{"formula": "α-cristobalite SiO₂(101) with 4.9 × 10¹⁴ F atoms per cm²", "case": "ligand transfer F* + HCOOH → HCOO* + HF, which hands HCOO to a top Si atom (originally bonded to 3 O and 1 F), 1.63 nm² supercell", "xc": "ωB97M-V//r2SCAN+rVV10", "remark": "r2SCAN+rVV10 missed its lab check on barriers", "E(TS) − E(adsorbed state) [eV]": 0.90, "energy of the transition state relative to the isolated reactants [eV]": 0.46, "E_TS − E_products(ads) [eV]": 0.40, "maximum energy climb along the path through desorption, from any state to a later one [eV]": 0.95}
{"formula": "Ge(100)-(2×1), with one H on each dimer atom", "case": "etch step (*Ge)GeCl3 → *GeCl + GeCl2(g) (GeCl2 leaving; once the site has reacted with 2 HCl), 1.28 nm² cell", "xc": "r2SCAN+rVV10", "remark": "this method missed its lab check on barriers", "ΔE‡ [eV]": 0.83, "overall activation barrier including desorption (largest uphill energy difference from any state to a later one) [eV]": 1.16}